First-principles data

formula  symmetry  system  method  calculated band gap [eV]  experiment
ordered MoS0.25Se1.75  No. 8  under 2 GPa  PBE0@PBE  1.7  -
ordered Ge0.125Si0.875  No. 115  -  GGA-PBEsol  0.4  -
chloromagnesite (magnesium chloride)  -  biaxially strained by +3% in the (0001) plane, cell otherwise fixed  WC  5.1  unstrained MgCl2 (R-3m): band gap 9.2 eV
dimolybdenum nitride  No. 164  -  GGA-PBEsol  0.0  Mo2N (phase not stated): band gap 0 eV (a metal, no gap)
hexagonal α-aluminum sulfide  -  biaxially strained by +2% in the (0001) plane, cell otherwise fixed  RPBE+D3  3.3  unstrained Al2S3 (α, P61): band gap 4.1 eV (300 K)
cubic tungsten trioxide  -  -  HSE06@PBE  2.2  WO3 (phase not stated): band gap 2.8 eV (indirect, approximate)
Mg6 S4 Se1 Te1  No. 143  under biaxial strain of -1.2% in the (0001) plane  PBE0@PBE  4.3  -
ordered Ga0.25Sc0.75N  No. 25  under 2 GPa  GGA-PBEsol  1.0  -
ordered Hg0.5Mg0.5Se0.5Te0.5  No. 160  -  PBE0@PBE  1.7  -
WMo2N3  P-6m2  +2% biaxial strain in the (11-20) plane, other dimensions held  LDA  0.0  -
F5 Li2 O1 Sb1  No. 144  under biaxial strain of -0.8% in the (0001) plane  PW91  2.4  -
Au3AsS3  R3c  -  GGA-PBEsol  1.1  -